* Si(GeH3)2(SiH3)-H + HF (Si-H cleavage in water, SiGe cluster model), 3 extra explicit H2O, [etchant] = 1 M, associative pathway: ωB97M-V/C-PCM//B3LYP-D4 (remark: this method missed its lab check) Gibbs free energy of activation ΔG‡ at 25 °C for the greatest climb from the reactants or any previously reached minimum 101.6 kJ/mol, log10 of the per-bond transition state theory rate in s⁻¹ at 25 °C in 1 M etchant -5.0
* GeH(SiH3)(OH)-H + HF (Ge-H cleavage in water, SiGe cluster model), 3 extra explicit H2O, [etchant] = 1 M, associative pathway: ωB97M-V/SMD//B3LYP-D4 (remark: this method missed its lab check; ωB97M-V's barriers for Ge and SiGe are far above those from measured etch rates) Gibbs free energy of activation ΔG‡ at 25 °C for the greatest climb from the reactants or any previously reached minimum 128.1 kJ/mol, log10 of the per-bond transition state theory rate in s⁻¹ at 25 °C in 1 M etchant -9.7, common logarithm of the per-bond second-order rate constant k2 in L mol⁻¹ s⁻¹ (Eyring theory, 25 °C, infinite dilution) -9.7
* aqueous HO2⁻ oxidation of the Ge–Si bond in SiGe below its native oxide (modeled by the cluster Ge(OSiH3)(SiH3)2-SiH3), multistep oxidation in 1 M etchant with 3 extra explicit solvent waters: LC-ωPBE-D3(BJ)/SMD//B3LYP-D4 (remark: this method missed its lab check; ωB97M-V's barriers for Ge and SiGe are far above those from measured etch rates) Gibbs free energy of activation ΔG‡ at 25 °C for the greatest climb from the reactants or any previously reached minimum 52.9 kJ/mol, log10 of the per-bond transition state theory rate in s⁻¹ at 25 °C in 1 M etchant 3.5
* aqueous cleavage of the Ge-O bond of GeH2(GeH3)-OH (a cluster model of germanium) by HF2⁻, with 3 extra explicit water molecules and 1 M etchant, via an associative route other than the lowest route identified: ωB97M-V/C-PCM//B3LYP-D4 (remark: this method missed its lab check; rough, as a constrained structure stands in for a saddle) Gibbs free energy of activation ΔG‡ at 25 °C for the greatest climb from the reactants or any previously reached minimum 68.8 kJ/mol